First-principles data

Within r2SCAN meta-GGA, monoclinic Ba5(AsO4)3S [P21/m] is found to have an E_f of -2.41 eV atom⁻¹.
Within r2SCAN+U, orthorhombic CoTeO3 [Pnma] is found to have a 3d orbital population per Co atom (occupied states) of 7.2, a Co 3d-band center vs. VBM (occupied states) of -3.00 eV, a 5s orbital population per Te atom (occupied states) of 1.4, a Te 5s-band center vs. VBM (occupied states) of -8.30 eV, a 5p orbital population per Te atom (occupied states) of 1.9 and a Te 5p-band center vs. VBM (occupied states) of -4.85 eV.
orthorhombic yttrium magnesium boride (YMgB) [Cmcm] was studied in r2SCAN meta-GGA, where its ρλ product along the least favorable axis equals 21.3 ×10⁻¹⁶ Ω m².
tetragonal magnesium gallium nitride (Mg4Ga2N) [I41/amd] was studied in r2SCAN meta-GGA, where its imaginary part of the interband dielectric function at 0.5 eV equals 7.7, its imaginary part of the interband dielectric function at 0.75 eV equals 12, its imaginary part of the interband dielectric function at 1 eV equals 15, its imaginary part of the interband dielectric function at 1.25 eV equals 19, its imaginary part of the interband dielectric function at 1.5 eV equals 25 and its imaginary part of the interband dielectric function at 2 eV equals 26.
Within r2SCAN+U, perovskite ScVO3 is found to have an EFG V_zz (Sc) of 5.25 ×10²¹ V/m², an EFG asymmetry parameter η at the Sc site of 0.93, an unsigned quadrupole coupling constant (QCC) of Sc of 27.9 MHz, a highest pure quadrupole resonance frequency of scandium of 5.43 MHz, an EFG V_zz (V) of -5.64 ×10²¹ V/m² and an EFG asymmetry parameter η at the V site of 0.33.
monoclinic intermetallic V4W4Mo5 [C2/m] was studied in r2SCAN meta-GGA, where its ρλ product along the least favorable axis equals 10.1 ×10⁻¹⁶ Ω m².
orthorhombic intermetallic Sc5TiRu6 [Immm] was studied in r2SCAN meta-GGA, where its spectral position of the reflectivity minimum equals 710 nm and its R_min at the reflectivity dip equals 33 %.
Within r2SCAN meta-GGA, triclinic intermetallic Co13Ir2 [P-1] is found to have a mean Bader basin volume V_Bader of Co of 10.7 Å³ and a mean Bader basin volume V_Bader of Ir of 16.5 Å³.
triclinic C3H9IN6O [P-1] was studied in r2SCAN+rVV10, where its CBM effective mass equals 6.60 mₑ.
Within HSE06 hybrid DFT, orthorhombic rubidium palladium aluminum fluoride (RbPdAlF6) [Pnma] is found to have a calculated minimum direct energy gap of 3.69 eV.
monoclinic Cu3Zn3(AsO4)4 [P21/c] was studied in r2SCAN meta-GGA, where its effective mass of electrons along the crystallographic b axis equals 37 mₑ and its electron effective mass perpendicular to the ab plane equals 49 mₑ.
Within r2SCAN+rVV10, orthorhombic silver magnesium indium telluride (AgMgIn2Te4) [Fmm2] is found to have a reflectivity at 450 nm of 27 %, a reflectivity at 550 nm of 26 %, a reflectivity at 633 nm of 25 % and a reflectivity at 650 nm of 25 %.